According to WC, an AuAg3(0001) slab [P6_3/mmc] (film thickness 7.2 Å) (remark: doubtful: it includes the strain energy of another functional's geometry) has a surface energy of 1.19 J m-2. According to PBEsol, the (001) surface of Pb3S2Se [Immm] (12.7 Å film) has a surface energy of 0.42 J m-2. According to PBE, a 1H-CaAlSi(11-20) slab (film thickness 16.8 Å) has a surface energy of 0.95 J m-2. At the PBE+D3(BJ) level, the (010) surface of Ge2N2O [Cmc21] (11.7 Å film) (remark: doubtful: it includes the strain energy of another functional's geometry) shows a surface energy of 1.63 J m-2. At the SevenNet-l3i5 (machine-learned potential) level, a (001) slab of low cristobalite (SiO2) (film thickness 8.6 Å) shows a surface energy of 1.91 J m-2. Experiment gives SiO2 (phase not stated) a mean surface energy of 0.287 J/m² (surface free energy in vacuo). At the PBEsol level, an YTaO4(010) slab [P2_1/c] (film thickness 4.9 Å) shows a surface energy of 0.80 J m-2. According to r2SCAN, a GaAlNP(11-20) slab [R3m] (film thickness 5.2 Å) (remark: doubtful: it includes the strain energy of another functional's geometry) has a surface energy of 0.79 J m-2. At the PET-OMAD-S (machine-learned potential) level, the (010) surface of Ti3MoN2 [Imm2] (4.1 Å film) shows a surface energy of 1.93 J m-2. According to PBE, a ZnSiN2(11-20) slab [P3m1] (film thickness 4.6 Å) has a surface energy of 1.23 J m-2. At the PW91 level, a HfPtSi(110) slab [F-43m] (film thickness 6.5 Å) (remark: doubtful: it includes the strain energy of another functional's geometry) shows a surface energy of 2.19 J m-2. According to PBE, the (100) surface of MoSi2-type Hf2Cu [I4/mmm] (7.8 Å film) (remark: doubtful: it includes the strain energy of another functional's geometry) has a surface energy of 2.09 J m-2. At the PBEsol level, a CdHgSSe(11-20) slab [P3m1] (film thickness 6.4 Å) shows a surface energy of 0.27 J m-2.